- NaIn2I3 in Immm, (001) surface, 14.3 Å film: DFT (LDA) theoretical minimum direct energy gap 1.721 eV
- Cd2Zn4STe5 in Cm: MS0 (remark: doubtful: it includes the strain energy of another functional's geometry) formation energy per atom -0.47 eV/atom
- Sn2NiF6 in P-3: r2SCAN+rVV10 net magnetic moment μ 0.22 Bohr magnetons per atom
- SrCa2Ga2 in P4/mbm, K substituting for Sr, 1 in 6: r2SCAN+SOC (remark: doubtful) average DOS within approximately ±0.4 eV of the Fermi level 0.655 states/eV per atom
- Cd4ZnS3Se2 in Cm: r2SCAN+SOC electron band mass 0.13 m0
- MgSnSi2O7 in C2, Al_{Si}, on 1 of 6 sublattice sites: TASK net spin magnetization integrated over the cell 1 Bohr magnetons, largest atomic spin magnetic moment 0.399 Bohr magnetons
- Ir3Rh3TiAl in Fmmm: DFT (LDA) (remark: doubtful: it includes the strain energy of another functional's geometry) excess enthalpy over a mechanical mixture of Pmmm Ir3Rh3Al2 and Pmmm Ir3Rh3Ti2 -13.18 meV/atom
- LaYPd4Al2 in P-6m2, Cd_{Al}, on 1 of 8 sublattice sites: DFT-r2SCAN substitution energy E_sub 0.89 eV
- Hg2SiTe4 in I-42m, (101) surface, 5.6 Å film: DFT-PBEsol VBM depth below vacuum 5.24 eV
- UO2Cl2 in R-3m: r2SCAN+D3(BJ) (remark: doubtful) hole effective mass m_h* harmonically averaged over directions 2.435 m0
- Sc2RuIr in Fm-3m, (110) face, film thickness 6.7 Å: PET-MAD-S 1.6 (machine-learned potential) specific surface energy 2.34 J/m2
- beta1-Ni3Si, Sb_{Si}, on 1 of 8 sublattice sites: DFT-HSE06 substitution energy E_sub 1.14 eV
- Ca2Ni2GaC in Immm: MACE-MPA-0 (machine-learned potential) polycrystalline shear modulus in the Voigt-Reuss-Hill approximation 28.05 GPa, aggregate Young's modulus Y (VRH) 73.15 GPa, Hill-averaged Poisson ratio 0.304, longitudinal sound velocity v_l (polycrystalline) 4.853 km s⁻¹, S-wave velocity of the polycrystalline material 2.575 km s⁻¹, Debye temperature (elastic) 325.3 K
- FeCo2PtNi4 in Pmmm: DFT-PBEsol average DOS within approximately ±0.4 eV of the Fermi level 1.122 states/eV per atom, spin polarisation in the vicinity of the Fermi level -54.85 %, largest atomic spin magnetic moment 2.717 Bohr magnetons
- AlB2-type ScB2, Pb_{Sc}, 4.17% Pb doping: DFT-PBEsol average DOS within approximately ±0.4 eV of the Fermi level 0.289 states/eV per atom
- CdZn3S3Se in P1: DFT-PBEsol mean atomic volume 21.3 A^3/atom